First-principles data

Q: What does HSE06 on r2SCAN geometries give for an O atom (bonded to 2 In and 2 Zn; 3.99 Å from the defect) at an O vacancy holding one H (charge -1; as H on metal; the missing O was bonded to 1 In, 1 Ga and 1 Zn; nearest metals In at 1.5 Å, Ga at 1.6 Å, Ga at 2.6 Å, Ga at 3.5 Å and Ga at 3.6 Å) in amorphous InGaZnO4 (remark: such values missed their lab check; a learned potential made the glass; the structure isn't a minimum in HSE06; metals trap two of the electrons, and in HSE06 such forms are almost never as stable as charge +1)?
A: The ¹⁷O QCC (C_Q) is 2.21 MHz.